{"compound": "ZrTa₃Si₄", "space_group": "Pm, monoclinic", "system": "+1.8% shear strain between [001] and [010]", "method": "PBEsol", "avg. NN distance rNN [angstrom]": 2.508, "smallest first-neighbour distance of zirconium [angstrom]": 2.618, "maximum distance from Zr to its first-shell neighbors [angstrom]": 2.794}
{"compound": "Mg₂ZnO₃", "space_group": "P3m1, trigonal", "system": "-2.4% biaxial strain in the (0001) plane", "method": "r²SCAN", "length of lattice vector a [angstrom]": 3.189, "lattice parameter c [angstrom]": 15.71, "D_calc [g/cm^3]": 3.888, "avg. NN distance rNN [angstrom]": 1.952, "smallest first-neighbour distance of zinc [angstrom]": 1.966, "maximum distance from Zn to its first-shell neighbors [angstrom]": 1.976}
{"compound": "zircon-type ScPO₄", "space_group": "I4₁/amd, tetragonal", "system": "+1.5% uniaxial strain along [110]", "method": "PET-MAD-S 1.6 (machine-learned potential)", "E(ε) − E(0) [meV atom⁻¹]": 0.828, "tension-positive uniaxial stress [GPa]": 1.655}
{"compound": "LaLuAl₂O₆", "space_group": "P3̄m1, trigonal", "system": "at 9 GPa", "method": "r²SCAN", "length of lattice vector a [angstrom]": 3.468, "lattice parameter c [angstrom]": 11.34, "D_calc [g/cm^3]": 6.522, "avg. NN distance rNN [angstrom]": 1.914, "smallest first-neighbour distance of lutetium [angstrom]": 2.216, "maximum distance from Lu to its first-shell neighbors [angstrom]": 2.216}